{"compound": "Li2SeO4", "space_group": "P21/c", "method": "G0W0@r2SCAN", "calculated E_g,dir − E_g (G0W0, no excitonic effects) [eV]": 0.17}
{"compound": "monoclinic AgCa2O6Ta", "space_group": "P21/m", "method": "G0W0@r2SCAN", "calculated E_g,dir − E_g (G0W0, no excitonic effects) [eV]": 0.16}
{"compound": "cubic cadmium fluoride", "method": "G0W0@r2SCAN", "calculated E_g,dir − E_g (G0W0, no excitonic effects) [eV]": 0.69}
{"compound": "strontium hexaaluminate (SrAl12O19)", "method": "G0W0@r2SCAN", "calculated E_g,dir − E_g (G0W0, no excitonic effects) [eV]": 0.00}